Relaxed structures from a DFT study of a C dangling bond (backed by three Si, a C adatom over a second-layer C) near the interface of nitrided SiO2 on the polar faces of 4H-SiC

They can include metastable forms and reference structures, such as a clean host or a free molecule. Learned potentials proposed many of the starting structures, and made any amorphous part.

A reaction's end (C83H4N13O62Si122, charge -1), relaxed in HSE06:
284
Lattice="11.0972 0 0 -0.4268 11.089 0 -0.4669 -0.38 26.8402" pbc="T T T"
C 7.997 0.717 0.568
C 2.041 2.077 0.734
C 6.34 6.529 0.75
C 3.295 7.296 0.684
C 0.209 7.952 0.671
C 10.14 2.952 0.824
C 1.224 5.071 0.887
N 8.38 8.801 0.908
N 5.413 9.582 0.892
N 10.553 10.985 0.922
N 5.016 1.393 0.953
N 7.104 3.622 0.997
N 4.203 4.298 0.998
N 9.253 5.834 1.026
N 2.459 10.265 0.965
Si 9.739 1.148 1.333
Si 5.031 7.866 1.294
Si 2 8.561 1.33
Si 10.054 9.299 1.308
Si 7.111 10.023 1.279
Si 1.587 0.34 1.381
Si 6.691 1.918 1.377
Si 3.769 2.604 1.389
Si 0.776 3.346 1.449
Si 2.954 5.53 1.444
Si 8.051 7.088 1.414
Si 4.148 10.774 1.387
Si 8.785 4.149 1.456
Si 5.851 4.793 1.455
Si -0.154 6.262 1.477
C 9.692 1.151 3.233
C 5 7.789 3.208
C 1.999 8.511 3.231
C 10.134 9.254 3.22
C 7.137 10.047 3.202
C 1.586 0.397 3.267
C 6.719 1.874 3.264
C 3.721 2.609 3.28
C 0.755 3.35 3.313
C 8.84 4.104 3.319
C 5.865 4.846 3.319
C 2.891 5.581 3.31
C -0.113 6.305 3.328
C 7.984 7.072 3.288
C 4.15 10.752 3.269
Si 6.285 0.159 3.897
Si 3.294 0.887 3.91
Si 0.308 1.623 3.905
Si 8.416 2.37 3.911
Si 5.434 3.107 3.918
Si 2.461 3.847 3.932
Si 10.556 4.579 3.94
Si 7.566 5.346 3.939
Si 4.591 6.081 3.921
Si 1.598 6.804 3.919
Si 9.697 7.555 3.916
Si 6.706 8.316 3.871
Si 3.716 9.023 3.873
Si 0.731 9.756 3.883
Si 8.847 10.505 3.862
C 6.284 0.16 5.793
C 3.297 0.894 5.8
C 0.307 1.629 5.793
C 8.42 2.372 5.801
C 5.438 3.114 5.803
C 2.454 3.854 5.812
C 10.558 4.589 5.816
C 7.568 5.344 5.816
C 4.588 6.083 5.804
C 1.595 6.813 5.805
C 9.697 7.558 5.8
C 6.704 8.304 5.774
C 3.719 9.026 5.776
C 0.735 9.76 5.779
C 8.845 10.504 5.766
Si 1.588 0.395 6.415
Si 9.698 1.135 6.415
Si 6.713 1.882 6.433
Si 3.731 2.62 6.428
Si 0.743 3.356 6.428
Si 8.844 4.104 6.426
Si 5.862 4.844 6.433
Si 2.881 5.584 6.428
Si -0.118 6.325 6.424
Si 7.988 7.072 6.427
Si 5.004 7.807 6.421
Si 2.016 8.537 6.425
Si 10.126 9.281 6.418
Si 7.137 10.021 6.415
Si 4.149 10.752 6.422
C 1.59 0.398 8.294
C 9.699 1.137 8.296
C 6.712 1.89 8.319
C 3.733 2.625 8.303
C 0.743 3.361 8.306
C 8.842 4.11 8.296
C 5.86 4.844 8.314
C 2.882 5.585 8.302
C -0.122 6.331 8.297
C 7.99 7.071 8.313
C 5.003 7.805 8.303
C 2.014 8.542 8.313
C 10.126 9.289 8.304
C 7.136 10.022 8.304
C 4.149 10.756 8.314
Si -0.11 -0.08 8.948
Si 7.992 0.657 8.945
Si 2.034 2.114 8.924
Si 10.111 2.871 8.909
Si 1.168 5.11 8.917
Si 9.275 5.83 8.944
Si 6.28 6.573 8.946
Si 3.298 7.31 8.948
Si 0.301 8.051 8.949
Si 8.421 8.799 8.944
Si 5.428 9.522 8.95
Si 5.001 1.397 8.957
Si 7.146 3.62 8.955
Si 4.154 4.349 8.952
Si 2.438 10.266 8.955
C -0.106 -0.07 10.849
C 7.991 0.664 10.835
C 4.994 1.407 10.85
C 2.039 2.108 10.796
C 10.109 2.872 10.771
C 7.159 3.629 10.846
C 4.16 4.351 10.84
C 1.168 5.12 10.78
C 9.278 5.831 10.834
C 6.28 6.573 10.832
C 3.291 7.308 10.833
C 0.289 8.055 10.838
C 8.422 8.809 10.829
C 5.42 9.516 10.842
C 2.433 10.266 10.854
Si 0.744 3.367 11.282
Si 9.708 1.168 11.447
Si 7.995 7.075 11.436
Si 1.596 0.414 11.512
Si 6.708 1.909 11.456
Si 3.704 2.647 11.505
Si 8.883 4.107 11.494
Si 5.869 4.848 11.478
Si 2.869 5.575 11.463
Si -0.117 6.319 11.487
Si 4.991 7.78 11.489
Si 1.996 8.53 11.466
Si 10.126 9.302 11.486
Si 7.126 10.026 11.456
Si 4.147 10.761 11.465
C 0.744 3.345 13.046
C 9.709 1.18 13.347
C 6.699 1.919 13.319
C 2.868 5.559 13.33
C 7.997 7.086 13.287
C 1.986 8.523 13.324
C 7.111 10.035 13.333
C 4.139 10.753 13.344
C 3.676 2.673 13.416
C 8.926 4.108 13.425
C 5.898 4.853 13.374
C -0.121 6.325 13.381
C 4.978 7.754 13.4
C 10.113 9.332 13.39
C 1.594 0.413 13.508
Si 0.332 1.778 13.833
Si 6.26 0.191 13.938
Si 7.632 5.369 13.928
Si 3.687 9.013 13.916
Si 3.334 0.932 14.011
Si 8.417 2.404 13.96
Si 5.423 3.154 13.999
Si 2.222 3.903 14.021
Si -0.317 4.516 14.035
Si 4.549 5.989 14.032
Si 1.604 6.759 14.007
Si 9.68 7.596 13.953
Si 6.702 8.29 13.961
Si 8.801 10.553 13.961
Si 0.728 9.716 14.089
H 6.709 8.3 15.438
C 0.953 4.226 15.452
O 7.75 5.55 15.541
O 3.492 8.955 15.525
O 3.636 0.976 15.63
O 8.391 2.188 15.59
O 8.538 10.733 15.588
N 6.299 0.418 15.678
O 4.524 5.642 15.665
N 1.736 6.754 15.723
N 9.473 7.749 15.656
N 5.384 3.101 15.758
N 0.76 9.334 15.808
Si 7.916 0.748 16.193
H 0.344 1.394 16.286
Si 5.055 1.465 16.283
Si 2.163 8.331 16.257
H 0.404 0.649 16.366
Si 8.87 6.33 16.433
Si 4.969 4.479 16.73
O 10.099 5.324 16.666
Si -0.496 8.528 16.713
Si 0.671 5.699 16.837
O 0.169 7.309 17.519
O 6.046 5.163 17.736
O 8.088 6.858 17.727
O 7.9 0.814 17.775
O 3.883 3.873 17.824
O 2.693 8.354 17.765
O 4.889 1.483 17.895
O 10.003 9.429 17.923
O 1.118 5.346 18.474
Si 6.8 6.344 18.531
Si 3.932 2.519 18.721
O 5.831 7.618 18.766
O 0.144 0.582 18.948
O 2.462 1.873 18.904
Si 7.6 0.24 19.241
Si 2.403 8.754 19.275
O 1.918 10.3 19.271
O 5.918 10.298 19.284
Si 10.004 10.291 19.266
Si 1.655 0.649 19.54
O 8.48 10.514 19.67
Si 0.65 6.206 19.796
Si 5.419 8.818 19.763
O 7.408 5.767 19.908
O 1.36 7.693 19.91
O 10.108 6.084 19.995
O 3.833 8.768 20.035
O 7.473 1.558 20.163
O 4.539 2.687 20.208
Si 8.791 5.429 20.673
O -0.421 9.739 20.674
O 8.89 3.799 20.786
O 1.471 0.778 21.161
O 6.132 8.498 21.169
Si 7.907 2.622 21.303
O 1.143 5.624 21.286
Si 5.098 2.53 21.706
O 6.518 3.3 21.809
Si 0.214 10.652 21.867
O 5.424 1.005 22.174
O 8.586 6.014 22.169
O 7.666 10.386 22.174
O 8.623 1.822 22.524
Si 6.64 9.193 22.51
O 10.554 0.105 22.806
O 4.001 3.057 22.751
Si 1.284 5.757 22.88
O 1.25 9.897 22.858
Si 8.988 0.326 23.023
O 1.858 4.356 23.434
Si 7.763 6.536 23.433
O 2.324 6.892 23.404
O 7.391 8.09 23.366
O 5.417 9.808 23.363
Si 5.309 0.216 23.58
O 6.418 5.662 23.669
O -0.071 6.081 23.709
O 3.755 0.16 23.934
Si 3.183 3.652 23.992
Si 2.043 10.33 24.202
O 8.62 0.016 24.588
O 4.571 7.287 24.625
O 4.198 4.666 24.741
O 6.15 0.905 24.806
Si 5.296 5.847 24.805
O 8.666 6.49 24.756
Si 2.973 7.475 24.755
O 2.627 2.557 25.05
O 2.538 9.002 24.95
Si 10.159 6.038 25.069
O 1.538 0.131 25.171
O -0.048 2.147 25.239
O 8.291 2.375 25.375
Si 7.612 0.881 25.53
O 10.019 4.469 25.491
Si 1.438 1.66 25.695
Si 9.753 2.916 25.846
O 2.566 6.674 26.122
O -0.295 7.143 26.116
O 6.09 5.882 26.208
H 0.8 4.693 26.639
